First-principles data

Compound  Symmetry  Theory  Remark  Calculated band gap [eV]
CsScUSe5  Cmcm  DFT-HSE06  -  2.06
Au1 H1 Se2  C2/m, #12  DFT-HSE06  -  0.29
Ag1 Cr2 O8 Pm1  I-4m2, #119  DFT-HSE06  4f levels left out  2.63
O2 Sn3 Sr7  Cmmm, #65  DFT-HSE06  -  0.00
F6 Mo1 Tl2  P-3m1, #164  DFT-HSE06  -  2.14
Cs2 Pa2 S7 Sr1  I4/mmm, #139  DFT-HSE06  -  2.09
Cu1 Ir1 Rh1  P4/nmm, #129  DFT-r2SCAN  -  0.00
Sr3MnN4  P1  DFT-HSE06  -  0.85
KHfF5  Immm  DFT-HSE06  -  9.03
Ba1 Nb1 Rb1 S4  P2_1/m, #11  DFT-HSE06  -  3.17
Au4 Ca3 Mg7  C2/m, #12  DFT-r2SCAN  -  0.00
Hg2 Mg1 Te3  Cmc2_1, #36  DFT-HSE06  -  1.12
As1 Rh5 Ti2  Pbam, #55  DFT-HSE06  -  0.00
Ca1 N4 Th3  Pm-3m, #221  DFT-HSE06  -  0.00
Cs2Rb3TlCl6  C2/m  DFT-HSE06  -  5.22
Ag2 Bi1 Te3  Cmcm, #63  r2SCAN+rVV10  -  0.00